DFT-HSE06 run on SrTcO3 (space group C2/m), (110) surface, 10.4 Å film finished: calculated min. direct gap = 1.897 eV
HISS run on (1 0 0) perovskite LuGaO3 surface (space group Pnma, #62), 8.3 Å slab finished: calculated min. direct gap = 4.851 eV
DFT-r2SCAN run on InGa2Te2Se (space group Cm, #8), atomically thin sheet, thickness of 2 layers finished: calculated min. direct gap = 1.614 eV
BLYP run on (11-20) CaZnPH surface (space group P63mc, #186), 6.0 Å slab finished: calculated min. direct gap = 1.500 eV
HISS run on B4PAsSb2 (space group R3m, #160) finished: calculated min. direct gap = 2.370 eV, hole effective mass (harmonic mean over directions) = 0.228 m0
HISS run on Pb4CdS5 (space group Immm), (100) surface, 8.2 Å film (remark: doubtful: the cells may differ in a second way, such as a distortion that only some of them made, so their differences needn't come from the stated change) finished: calculated min. direct gap = 2.352 eV
TM run on In2SSe2 (space group C2/m, #12), atomically thin sheet, 1 monolayer finished: calculated min. direct gap = 1.861 eV
DFT-PBEsol run on PbCdOCl2 (space group P21/c), (010) surface, 12.1 Å film finished: calculated min. direct gap = 3.342 eV
DFT-HSE06 run on CsBi2F7, (100)-oriented film, thickness: approx. 7 Å, indexing: ordered cell, substitution: H for outermost F finished: calculated min. direct gap = 4.896 eV
DFT-r2SCAN run on (0 1 0) BaO3 surface (space group Aea2, #41), 14.3 Å slab finished: calculated min. direct gap = 2.988 eV
HSE06+D3 run on HgPF6Br (space group P1, #1), atomically thin sheet, thickness of 2 layers finished: calculated min. direct gap = 1.139 eV
optB88-vdW run on ZnSe (zinc selenide) (space group R3m, #160), (11-20) surface, 6.0 Å slab finished: calculated min. direct gap = 2.394 eV [expt.: bulk ZnSe (F-43m): band gap = 2.58 eV (298 K, direct)]